Simulation summary

- GeSc2Se5 in P1: r2SCAN+rVV10 formation energy with respect to competing phases 20 meV/atom
- Ba2Ru2Sb4Zn in P4/nmm: r²SCAN mass density 6.87 g cm⁻³, formation energy with respect to competing phases 94 meV/atom, E_coh per atom 3.75 eV/atom, electronic density of states at the Fermi level N(EF) 0.40 per eV per atom
- Ga5Ge3 in P6/mmm: r²SCAN net magnetization 0.00 μ_B/atom
- LaCo4Ru in Cmmm, (201) surface: GGA-PBEsol surface energy 2.00 J/m²
- AlCr2Ti in Fm-3m, double counting: fixed, bands: r2scan, kelvin: 600: r2SCAN+DMFT at 600 K with a fixed double counting magnetic-ion PDOS normalized to the total DOS at the poorer DMFT gap edge (0 when the gap is absent or determined by a wide band) 0.00 %
- AlAs2Y in Pmn21: r2SCAN+rVV10 formation enthalpy -1.20 eV/atom
- ScOs2As in Fm-3m: r2SCAN+rVV10 net magnetization 0.00 μ_B/atom
- NiO5SiTi in P21/c: r2SCAN+U maximum local magnetic moment 1.65 Bohr magnetons, magnetisation μ0M 0.00 T, energy advantage of parallel spin alignment over the best alternative arrangement -2 meV per magnetic atom
- ThFe2Ge2 in I4/mmm, (001) surface: r²SCAN surface energy 1.42 J/m²
- Be4O2(CON2) in Amm2: r²SCAN net magnetization 0.00 μ_B/atom
- Bi2Cs3Cu3S6 in C2/m: r²SCAN net magnetization 0.00 μ_B/atom
- ClN2S3 in Pbca: HSE calculated band gap Eg 1.82 eV
- AgF6NaSi in P212121: r²SCAN mass density 3.72 g cm⁻³, formation energy with respect to competing phases 5 meV/atom, E_coh per atom 4.44 eV/atom
- Li9ZnFe10Se12S8 in I-4: r2SCAN+rVV10 mean atomic volume 21.2 Å³/atom
- CuO5TeTi in P-1: r2SCAN+rVV10 maximum local magnetic moment 0.59 Bohr magnetons, magnetisation μ0M 0.00 T, energy advantage of parallel spin alignment over the best alternative arrangement -42 meV per magnetic atom
- Gd2Hf2O7 in Fd-3m, (111) surface: r²SCAN surface energy 1.17 J/m²